First-principles data

Compound & Case & Theory & Remark & Standard reduction potential vs SHE [V] \\
\hline
aqueous half-reaction [WO2Cl2(H2O)2] + H⁺ + e⁻ ⇌ [WOCl2(OH)(H2O)2] & - & ωB97M-V/SMD//B3LYP-D4 with 12 explicit outer waters & the method's mean absolute error on like measurements is 0.19 V & 0.33 \\
aqueous half-reaction [Fe(NH2OH)(H2O)5]³⁺ + e⁻ ⇌ [Fe(NH2OH)(H2O)5]²⁺ & ligand, in any protonation state: hydroxylamine & r2SCAN-D4/SMD//B3LYP-D4 with 12 explicit outer waters & the method's mean absolute error on like measurements is 0.30 V & 0.33 \\
aqueous half-reaction [AsO3(OH)]²⁻ + 2 H⁺ + 2 e⁻ ⇌ [AsO2(OH)]²⁻ + H2O & - & DLPNO-CCSD(T)/CBS//B3LYP-D4 plus ωB97M-V/SMD solvation with no outer waters & the same calculation in ωB97M-V/SMD missed its lab check; the method's mean absolute error on like measurements is 0.29 V & 0.12 \\
the aqueous half-reaction [Co(OH)2(H2O)4]⁺ + e⁻ ⇌ [Co(OH)2(H2O)4] & - & ωB97M-V/SMD//B3LYP-D4 with 12 explicit outer waters & the method's mean absolute error on like measurements is 0.19 V & 1.22 \\
the aqueous half-reaction [Co(C3H4N2)(H2O)5]³⁺ + e⁻ ⇌ [Co(C3H4N2)(H2O)5]²⁺ & ligand, in any protonation state: imidazole & ωB97M-V/SMD//B3LYP-D4 with no outer waters and a literature proton hydration energy & this method missed its lab check; the method's mean absolute error on like measurements is 0.49 V; a ligand is largely a radical, so the oxidation state is only formal; a species may have a lower form & 2.34 \\
aqueous half-reaction [MoOF(OH)3]⁻ + H2O + H⁺ + e⁻ ⇌ [MoF(OH)4(H2O)]⁻ & - & r2SCAN-D4/SMD//B3LYP-D4 with no outer waters & the same calculation in ωB97M-V/SMD missed its lab check; the method's mean absolute error on like measurements is 0.26 V & -1.02 \\
aqueous half-reaction [TiO(OH)3]⁻ + H2O + H⁺ + e⁻ ⇌ [Ti(OH)4(H2O)]⁻ & - & ωB97M-V/SMD//B3LYP-D4 with no outer waters & this method missed its lab check; the method's mean absolute error on like measurements is 0.49 V & -0.77 \\
1e⁻/1H⁺ reduction of [Mn(OH)$_2$(H$_2$O)$_4$]⁺(aq) to [Mn(OH)(H$_2$O)$_5$]⁺(aq) & - & ωB97M-V/C-PCM//B3LYP-D4 with no outer waters & the same calculation in ωB97M-V/SMD missed its lab check & 1.18 \\
aqueous half-reaction [Sn(OH)4(H2O)2] + 2 H⁺ + 2 e⁻ ⇌ [Sn(OH)2(H2O)] + 3 H2O & - & PBE0-D3(BJ)/SMD//B3LYP-D4 with 12 explicit outer waters & the method's mean absolute error on like measurements is 0.19 V & 0.19 \\
aqueous half-reaction [SnF4(OH)2]²⁻ + 2 H⁺ + 2 e⁻ ⇌ [SnF4]²⁻ + 2 H2O & - & ωB97M-V/SMD//B3LYP-D4 with 12 explicit outer waters & the method's mean absolute error on like measurements is 0.19 V & 0.06 \\
aqueous half-reaction [Fe(NH3)6]³⁺ + e⁻ ⇌ [Fe(NH3)6]²⁺ & - & r2SCAN-D4/SMD//B3LYP-D4 with no outer waters and a literature proton hydration energy & the same calculation in ωB97M-V/SMD missed its lab check; the method's mean absolute error on like measurements is 0.26 V & 0.18 \\
the aqueous half-reaction [VO(OH)(H2O)4]²⁺ + e⁻ ⇌ [VO(OH)(H2O)4]⁺ & - & ωB97M-V/C-PCM//B3LYP-D4 with no outer waters and a literature proton hydration energy & the same calculation in ωB97M-V/SMD missed its lab check & 2.21 \\
the aqueous half-reaction [TiO(H2O)5]²⁺ + e⁻ ⇌ [Ti(OH)2(H2O)4]⁺ & - & ωB97M-V/C-PCM//B3LYP-D4 with no outer waters and a literature proton hydration energy & the same calculation in ωB97M-V/SMD missed its lab check & 0.57 \\
the aqueous half-reaction [Ru(C6H4O2)(H2O)4]⁺ + e⁻ ⇌ [Ru(C6H4O2)(H2O)4] & ligand, in any protonation state: catecholate & r2SCAN-D4/SMD//B3LYP-D4 with no outer waters and a literature proton hydration energy & the same calculation in ωB97M-V/SMD missed its lab check; the method's mean absolute error on like measurements is 0.26 V & -0.78 \\
the aqueous half-reaction [Ce(HO2)(H2O)7]³⁺ + e⁻ ⇌ [Ce(HO2)(H2O)6]²⁺ + H2O & ligand, in any protonation state: peroxide & ωB97M-V/SMD//B3LYP-D4 with 12 explicit outer waters & the method's mean absolute error on like measurements is 0.19 V & 1.51 \\
aqueous half-reaction [Sn(H2PO4)(OH)3(H2O)2] + 2 e⁻ ⇌ [Sn(HPO4)(OH)2]²⁻ + 3 H2O & ligand, in any protonation state: phosphate & ωB97M-V/SMD//B3LYP-D4 with 12 explicit outer waters & the method's mean absolute error on like measurements is 0.19 V & -0.16 \\
the aqueous half-reaction [MoO3Cl]⁻ + H2O + e⁻ ⇌ [MoO2Cl(OH)2]²⁻ & - & ωB97M-V/SMD//B3LYP-D4 with no outer waters and a literature proton hydration energy & this method missed its lab check; the method's mean absolute error on like measurements is 0.49 V & -0.70 \\
aqueous half-reaction [MoOF4(H2O)] + e⁻ ⇌ [MoOF4(H2O)]⁻ & - & PBE0-D3(BJ)/SMD//B3LYP-D4 with 12 explicit outer waters & the method's mean absolute error on like measurements is 0.19 V & 1.20 \\
aqueous half-reaction [MoOF5(OH)]²⁻ + H⁺ + e⁻ ⇌ [MoOF5]²⁻ + H2O & - & ωB97M-V/C-PCM//B3LYP-D4 with no outer waters & the same calculation in ωB97M-V/SMD missed its lab check & 1.59 \\
aqueous half-reaction [MoO2Cl(OH)(H2O)2] + H⁺ + e⁻ ⇌ [MoOCl(OH)2(H2O)2] & - & ωB97M-V/SMD//B3LYP-D4 with 12 explicit outer waters & the method's mean absolute error on like measurements is 0.19 V & 0.36 \\
aqueous half-reaction [RuO4]⁻ + H2O + e⁻ ⇌ [RuO3(OH)2]²⁻ & - & r2SCAN-D4/SMD//B3LYP-D4 with 12 explicit outer waters & the method's mean absolute error on like measurements is 0.30 V & 0.70 \\
aqueous half-reaction [Cu(OH)3(H2O)] + e⁻ ⇌ [Cu(OH)3(H2O)]⁻ & - & ωB97M-V/C-PCM//B3LYP-D4 with no outer waters and a literature proton hydration energy & the same calculation in ωB97M-V/SMD missed its lab check & 1.34 \\
electrode reaction [SnF$_3$(OH)$_2$(H$_2$O)]⁻ + 2 H⁺ + 2 e⁻ = [SnF$_3$]⁻ + 3 H$_2$O in water & - & LC-ωPBE-D3(BJ)/SMD//B3LYP-D4 with no outer waters & the same calculation in ωB97M-V/SMD missed its lab check; the method's mean absolute error on like measurements is 0.44 V & 0.28 \\
the aqueous half-reaction [VO3Cl]²⁻ + H2O + H⁺ + e⁻ ⇌ [VOCl(OH)3]²⁻ & - & r2SCAN-D4/SMD//B3LYP-D4 with no outer waters & the same calculation in ωB97M-V/SMD missed its lab check; the method's mean absolute error on like measurements is 0.26 V & -0.05 \\
aqueous half-reaction [Cu(C2H3O2)2(H2O)3] + e⁻ ⇌ [Cu(C2H3O2)2]⁻ + 3 H2O & ligand, in any protonation state: acetate & ωB97M-V/SMD//B3LYP-D4 with 12 explicit outer waters & the method's mean absolute error on like measurements is 0.19 V & 0.08 \\
the aqueous half-reaction [Cu(C2H3O2)(H2O)5]⁺ + e⁻ ⇌ [Cu(C2H3O2)(H2O)] + 4 H2O & ligand, in any protonation state: acetate & ωB97M-V/C-PCM//B3LYP-D4 with no outer waters and a literature proton hydration energy & the same calculation in ωB97M-V/SMD missed its lab check & 0.52 \\
aqueous half-reaction [Pd(OH)3(H2O)3]⁺ + 2 H⁺ + 2 e⁻ ⇌ [Pd(OH)(H2O)3]⁺ + 2 H2O & - & PBE0-D3(BJ)/SMD//B3LYP-D4 with no outer waters & the same calculation in ωB97M-V/SMD missed its lab check; the method's mean absolute error on like measurements is 0.38 V & 1.60 \\
aqueous half-reaction [WO(OH)2(H2O)3]²⁺ + e⁻ ⇌ [WO(OH)2(H2O)3]⁺ & - & PBE0-D3(BJ)/SMD//B3LYP-D4 with no outer waters and a literature proton hydration energy & the same calculation in ωB97M-V/SMD missed its lab check; the method's mean absolute error on like measurements is 0.38 V & 0.42 \\
the aqueous half-reaction [Cu(CH3S)(H2O)4]⁺ + e⁻ ⇌ [Cu(CH3S)(H2O)2] + 2 H2O & ligand, in any protonation state: methanethiolate & ωB97M-V/C-PCM//B3LYP-D4 with no outer waters and a literature proton hydration energy & the same calculation in ωB97M-V/SMD missed its lab check & 0.85 \\
aqueous-phase redox equilibrium [Ti(OH)$_3$(H$_2$O)$_3$]⁺ + e⁻ ⇌ [Ti(OH)$_3$(H$_2$O)$_3$]⁰ & - & LC-ωPBE-D3(BJ)/SMD//B3LYP-D4 with no outer waters and a literature proton hydration energy & the same calculation in ωB97M-V/SMD missed its lab check; the method's mean absolute error on like measurements is 0.44 V & -0.57 \\
the aqueous half-reaction [MoCl5(H2O)] + e⁻ ⇌ [MoCl5(H2O)]⁻ & - & ωB97M-V/SMD//B3LYP-D4 with 12 explicit outer waters & the method's mean absolute error on like measurements is 0.19 V; a species often fell apart among outer waters & 1.97 \\
aqueous half-reaction [FeCl3(H2O)3] + e⁻ ⇌ [FeCl3(H2O)2]⁻ + H2O & - & r2SCAN-D4/SMD//B3LYP-D4 with no outer waters and a literature proton hydration energy & the same calculation in ωB97M-V/SMD missed its lab check; the method's mean absolute error on like measurements is 0.26 V & 0.13 \\